Calculated properties

Task: estimate the harmonic transition-state theory on rev-vdW-DF2 result for the bond-breaking step CH3CH(CH3)OH* → CH3CH(CH2)OH* + H* on fluorine-precovered ruthenium (0001), 11.8 F nm⁻² (1.02 nm² of surface per periodic cell) (remark: this method missed its lab check on clean surfaces' barriers; the barrier may be too high, as the path starts above the reactants' lowest state; any barrier to entering the layer is left out; may be too fast, as any rise to the separated fragments isn't counted).
Answer: log10 of the reactive uptake coefficient at 300 °C, excluding site blocking by the layer -4.0

Task: estimate the harmonic transition-state theory on optB88-vdW//rev-vdW-DF2 result for the reaction Rh(Me-amd)(CO)2* → Rh(CO)2* + Me-amd* on Rh(111) precovered with 5.1 C2H5 per nm² (1.57 nm² cell, Me-amd: N,N'-dimethylacetamidinate) (remark: the same calculation in rev-vdW-DF2 missed its lab check on clean surfaces' barriers; any barrier to entering the layer is left out; no saddle, and the path may rise further; may be too fast, as any rise to the separated fragments isn't counted).
Answer: log10 of the reactive uptake coefficient at 300 °C, excluding site blocking by the layer -8.7

Q: What does harmonic transition-state theory on rev-vdW-DF2 give for the reaction Mo(PhEt)2* → Mo(cyclo[C(CHCH3)CHCHCHCHCH])(PhEt)* + H* on Mo(321) precovered with 7.8 H per nm² (1.67 nm² cell, PhEt: ethylbenzene) (remark: this method missed its lab check on clean surfaces' barriers; any barrier to entering the layer is left out; may be too fast, as any rise to the separated fragments isn't counted)?
A: The log10 of the reactive uptake coefficient at 300 °C, excluding site blocking by the layer is 0.0.